Calculated properties

Within r2SCAN+D3(BJ)+SOC, NbW3S7Te (P3m1, no. 156) is found to have a DOS near EF (about ±0.4 eV) of 0.219 states/eV per atom.
Within r2SCAN, HfMn2Al5 (I4/mmm, no. 139) is found to have a DOS near EF (about ±0.4 eV) of 0.384 states/eV per atom and a maximum site-projected spin moment of 2.994 μB.